Pr2Co2Al in Immm by DFT-r2SCAN -> interband part of Im ε(ω) at a photon energy of 3 eV 13, interband part of Im ε(ω) at a photon energy of 5 eV 6.7
NbMoAl6 in P4/mmm by DFT-r2SCAN -> interband part of Im ε(ω) at a photon energy of 0.5 eV 24, interband part of Im ε(ω) at a photon energy of 0.75 eV 23, interband part of Im ε(ω) at a photon energy of 1 eV 15, interband part of Im ε(ω) at a photon energy of 1.25 eV 10, interband part of Im ε(ω) at a photon energy of 1.5 eV 11, interband part of Im ε(ω) at a photon energy of 2 eV 26
Pd4Se in Fdd2 by DFT-r2SCAN -> interband part of Im ε(ω) at a photon energy of 3 eV 13, interband part of Im ε(ω) at a photon energy of 5 eV 4.6
ScPd14Ga in P4/mmm by DFT-r2SCAN -> interband part of Im ε(ω) at a photon energy of 3 eV 12, interband part of Im ε(ω) at a photon energy of 5 eV 6.0
Mg5Pd6Sb in Cmmm by DFT-r2SCAN -> interband part of Im ε(ω) at a photon energy of 0.5 eV 78, interband part of Im ε(ω) at a photon energy of 0.75 eV 47, interband part of Im ε(ω) at a photon energy of 1 eV 28, interband part of Im ε(ω) at a photon energy of 1.25 eV 15, interband part of Im ε(ω) at a photon energy of 1.5 eV 11, interband part of Im ε(ω) at a photon energy of 2 eV 7.4
YMgIn in P63/mmc by DFT-r2SCAN -> interband part of Im ε(ω) at a photon energy of 3 eV 15, interband part of Im ε(ω) at a photon energy of 5 eV 5.3
BaCu3In3 in Pmmn by DFT-r2SCAN -> interband part of Im ε(ω) at a photon energy of 3 eV 13, interband part of Im ε(ω) at a photon energy of 5 eV 4.6
La2Ag3Al in Fmmm by DFT-r2SCAN -> interband part of Im ε(ω) at a photon energy of 3 eV 6.8, interband part of Im ε(ω) at a photon energy of 5 eV 5.6
Ca2Mg4Zn3 in C2/m by DFT-r2SCAN -> interband part of Im ε(ω) at a photon energy of 0.5 eV 70, interband part of Im ε(ω) at a photon energy of 0.75 eV 57, interband part of Im ε(ω) at a photon energy of 1 eV 55, interband part of Im ε(ω) at a photon energy of 1.25 eV 46, interband part of Im ε(ω) at a photon energy of 1.5 eV 39, interband part of Im ε(ω) at a photon energy of 2 eV 18
SrCa2YPt in P4/mmm by DFT-r2SCAN -> interband part of Im ε(ω) at a photon energy of 3 eV 4.4, interband part of Im ε(ω) at a photon energy of 5 eV 2.7
Ag15ZnIn4 in P4/mmm by DFT-r2SCAN -> interband part of Im ε(ω) at a photon energy of 3 eV 5.5, interband part of Im ε(ω) at a photon energy of 5 eV 3.5
TiIrCuZn in F-43m by DFT-r2SCAN -> interband part of Im ε(ω) at a photon energy of 3 eV 16, interband part of Im ε(ω) at a photon energy of 5 eV 9.2